{"compound": "fluorite-type CoSi2", "space_group": "#225", "system": "+2% biaxial strain in the (001) plane", "method": "LAK", "density of states N(E) averaged over approximately E_F ± 0.2 eV [states/eV per atom]": 0.337, "Fermi-surface average of v_F [10⁵ m/s]": 7.501, "E_strain [meV/atom]": 5.348, "mean biaxial stress (tension positive) [GPa]": 3.959}
{"compound": "CuInSn", "space_group": "P63mc", "method": "mBEEF", "density of states N(E) averaged over approximately E_F ± 0.2 eV [states/eV per atom]": 0.413}
{"compound": "CoSi", "space_group": "#194", "method": "LAK", "density of states N(E) averaged over approximately E_F ± 0.2 eV [states/eV per atom]": 0.499, "Fermi-surface average of v_F [10⁵ m/s]": 5.560}
{"compound": "NbSn2Te2", "space_group": "#139", "method": "r²SCAN+D3(BJ)", "density of states N(E) averaged over approximately E_F ± 0.2 eV [states/eV per atom]": 0.540, "G_VRH [GPa]": 27.60, "aggregate Young's modulus Y (VRH) [GPa]": 69.23, "C11 [GPa]": 125.9, "C12 [GPa]": 35.96, "C13 [GPa]": 18.27}